DFT results

With r2SCAN meta-GGA, we obtain for the (001) surface of ScNb2O6 (P21/c) (8.5 Å film) an E<sub>vac</sub> − E<sub>F</sub> of 4.3 eV. With DFT (PBEsol), we obtain for the (110) surface plane of tetragonal Mn<sub>3</sub>Au<sub>4</sub> (I4/mmm, tetragonal) (film thickness 4.7 Å) (remark: not the ground state) an E<sub>vac</sub> − E<sub>F</sub> of 4.7 eV. With BEEF-vdW, we obtain for the (010) surface of Y6As5Bi (C2/m) (18.6 Å film) an E<sub>vac</sub> − E<sub>F</sub> of 3.9 eV. Calculations on a film with its surfaces parallel to the (100) planes of Ir<sub>8</sub>Rh (~8 Å slab cut parallel to {110} of the cubic parent structure, with Au occupying the outermost Ir sites) with MS1 yield an E<sub>vac</sub> − E<sub>F</sub> of 5.2 eV. Calculations on the (010) surface plane of orthorhombic Mg<sub>4</sub>La<sub>2</sub>PtPd (Amm2, orthorhombic) (film thickness 10.7 Å) with HISS yield an E<sub>vac</sub> − E<sub>F</sub> of 3.2 eV. Calculations on the (110) surface plane of tetragonal ScTiO (P4/nmm, tetragonal) (film thickness 8.9 Å) with MS0 yield an E<sub>vac</sub> − E<sub>F</sub> of 3.1 eV. Calculations on the (110) surface plane of tetragonal YAgCu (I4mm, tetragonal) (film thickness 10.0 Å) with HSE06 hybrid DFT yield an E<sub>vac</sub> − E<sub>F</sub> of 3.5 eV. With HSE06 hybrid DFT, we obtain for the (10-10) surface of YZrP2 (R-3m) (11.0 Å film) an E<sub>vac</sub> − E<sub>F</sub> of 3.9 eV. With vdW-DF2, we obtain for a film with its surfaces parallel to the (100) planes of SrPd<sub>2</sub>InSn (film thickness ~9 Å, plane indexed on the ordered lattice, Si replacing the outermost Sn atoms) an E<sub>vac</sub> − E<sub>F</sub> of 4.0 eV. Calculations on the (100) surface plane of orthorhombic TaNbWSi<sub>6</sub> (Fmm2, orthorhombic) (film thickness 9.2 Å) with HSE03 yield an E<sub>vac</sub> − E<sub>F</sub> of 4.1 eV. With DFT (PBEsol), we obtain for the (11-20) surface plane of hexagonal Hf<sub>4</sub>AuZnC<sub>2</sub> (P-6m2, hexagonal) (film thickness 6.5 Å) an E<sub>vac</sub> − E<sub>F</sub> of 3.2 eV. Calculations on a film with its surfaces parallel to the (100) planes of Zr<sub>3</sub>Ga<sub>3</sub>Al (thickness ≈ 10 Å, indices referred to the ordered cell) with r2SCAN meta-GGA yield an E<sub>vac</sub> − E<sub>F</sub> of 3.8 eV. Calculations on the (0001) surface of MgNi3 (P63/mmc) (8.2 Å film) with DFT-LDA yield an E<sub>vac</sub> − E<sub>F</sub> of 4.7 eV. With HSE06 hybrid DFT, we obtain for the (100) surface plane of orthorhombic BaMgAuGa<sub>2</sub> (Imm2, orthorhombic) (film thickness 4.5 Å) an E<sub>vac</sub> − E<sub>F</sub> of 2.5 eV. With r2SCAN meta-GGA, we obtain for the (001) surface plane of orthorhombic ScZrZn<sub>3</sub> (Cmcm, orthorhombic) (film thickness 8.5 Å) an E<sub>vac</sub> − E<sub>F</sub> of 4.0 eV. With HSE06 hybrid DFT, we obtain for the (11-20) surface of AuIn2SnBi (P3m1) (6.8 Å film) an E<sub>vac</sub> − E<sub>F</sub> of 4.0 eV. Calculations on the (001) surface of TaW3Si8 (C2/m) (4.0 Å film) with DFT (PBEsol) yield an E<sub>vac</sub> − E<sub>F</sub> of 4.5 eV. Calculations on a sheet of TaWS3Te (Cm) (1 layer) with rVV10 (remark: doubtful) yield an E<sub>vac</sub> − E<sub>F</sub> of 5.7 eV. With DFT (PBEsol), we obtain for a film with its surfaces parallel to the (110) planes of Mn<sub>2</sub>FeGa (approximately 8 Å thick, with Al on the outermost Ga sites) (remark: doubtful: the cells may be in different spin or electronic states, so their differences needn't come from the stated change) an E<sub>vac</sub> − E<sub>F</sub> of 5.0 eV. Calculations on the (11-20) surface plane of epsilon-trinickel nitride (film thickness 6.8 Å) with DFT (PBEsol) yield an E<sub>vac</sub> − E<sub>F</sub> of 4.7 eV. With HSE06 hybrid DFT, we obtain for the (100) surface plane of orthorhombic Sc<sub>2</sub>Cu<sub>2</sub>Sn (Cmmm, orthorhombic) (film thickness 8.3 Å) an E<sub>vac</sub> − E<sub>F</sub> of 4.2 eV. With HSE06 hybrid DFT, we obtain for the (100) surface plane of tetragonal BaTiPt (P4/nmm, tetragonal) (film thickness 11.3 Å) an E<sub>vac</sub> − E<sub>F</sub> of 2.7 eV. Calculations on the (110) surface plane of cubic TiW<sub>2</sub>Mn (F-43m, cubic) (film thickness 8.6 Å) with BLYP yield an E<sub>vac</sub> − E<sub>F</sub> of 3.9 eV. With HSE06 hybrid DFT, we obtain for the (100) surface plane of orthorhombic Rh<sub>2</sub>Sb (Pnma, orthorhombic) (film thickness 8.5 Å) an E<sub>vac</sub> − E<sub>F</sub> of 4.4 eV. With HSE06 hybrid DFT, we obtain for a film with its surfaces parallel to the (10-10) planes of MgLaCu<sub>2</sub> (approximately 8 Å thick, with Ag on the outermost Cu sites) an E<sub>vac</sub> − E<sub>F</sub> of 3.2 eV. Calculations on the (100) surface plane of tetragonal Hf<sub>2</sub>Co<sub>2</sub>Au (P4/mbm, tetragonal) (film thickness 10.4 Å) with r2SCAN meta-GGA yield an E<sub>vac</sub> − E<sub>F</sub> of 3.8 eV. Calculations on the (010) surface plane of monoclinic CrIrNi (P2<sub>1</sub>/m, monoclinic) (film thickness 10.4 Å) with r2SCAN meta-GGA yield an E<sub>vac</sub> − E<sub>F</sub> of 5.2 eV. Calculations on the (10-10) surface plane of hexagonal TiRhP (P-62m, hexagonal) (film thickness 21.5 Å) with vdW-DF-cx yield an E<sub>vac</sub> − E<sub>F</sub> of 3.5 eV. Calculations on the (10-10) surface of CsMo3S3 (P63/m) (8.0 Å film) with DFT-LDA yield an E<sub>vac</sub> − E<sub>F</sub> of 2.9 eV. With HSE06 hybrid DFT, we obtain for the (101) surface plane of tetragonal HfTa<sub>4</sub>Nb<sub>5</sub> (P4/mmm, tetragonal) (film thickness 12.9 Å) an E<sub>vac</sub> − E<sub>F</sub> of 3.7 eV. Calculations on the (110) surface plane of tetragonal ordered Mg<sub>2.5</sub>Zn<sub>0.5</sub>Ga<sub>2</sub> (P4/mmm, tetragonal) (film thickness 7.0 Å) with DFT-LDA (remark: doubtful: the cells may differ in a second way, such as a distortion that only some of them made, so their differences needn't come from the stated change) yield an E<sub>vac</sub> − E<sub>F</sub> of 3.9 eV. With vdW-DF2, we obtain for the (110) surface plane of tetragonal HfTiCu (I4mm, tetragonal) (film thickness 10.7 Å) an E<sub>vac</sub> − E<sub>F</sub> of 4.3 eV.